{"compound": "Ta2Ni (110) (I4/mcm)/MoS2 (0001) (R3m)", "method": "r2SCAN+rVV10", "shortest nearest-neighbor distance across the interface [angstrom]": 2.40, "interface dipole barrier [eV]": -0.88}
{"compound": "a-Ho0.9Si0.1O1.55/GaN gate stack", "method": "r2SCAN with hybrid band edges", "remark": "a learned potential made the glass; this method failed a lab check: barrier for electrons; 4f levels left out", "conduction band discontinuity ΔEc (positive if higher in Ho0.9Si0.1O1.55) [eV]": 1.685}
{"compound": "WTe2/PtS2 van der Waals heterostructure", "method": "HSE06 with r2SCAN's spin-orbit shift", "theoretical energy gap of PtS2 [eV]": 2.621, "theoretical energy gap of WTe2 [eV]": 1.139}
{"compound": "MoSi2 (110) (I4/mmm)/ZnSe (110) (F-43m)", "method": "r2SCAN+rVV10", "remark": "this method failed a lab check: work of separation", "work of separation [J/m2]": 0.98}